Simulation summary

r2SCAN on r2SCAN+rVV10 geometries run on Si₀.₅Ge₀.₅(100)-(2×1) with the dangling bond of every dimer atom saturated by one H, surface Si atom (bonded to 3 Ge, and to Mg of the adsorbate; 0.1 Å above the adsorbate-free surface's top heavy atom) beside the adsorbed product of the step Si-H* + MgCp2 → Si-Mg(C5H5)* + CpH, surface coverage 0.82 nm⁻² (remark: one random arrangement of the alloy; the product may have lower forms) finished: Si Bader charge (ground state) = -0.23 e, Bader charge of Si with the core hole (hole charge included) = -0.89 e
r2SCAN on r2SCAN+rVV10 geometries run on clean hexagonal 4H-SiC(11-20), surface Si atom (bonded to 3 C, and to N of the adsorbate; level with the adsorbate-free surface's top heavy atom) beside intact adsorbed SiMe3(NMe2), surface coverage 0.93 nm⁻² (remark: at best metastable, as a reacted form is lower) finished: Si Bader charge (ground state) = 2.77 e, Bader charge of Si with the core hole (hole charge included) = 1.89 e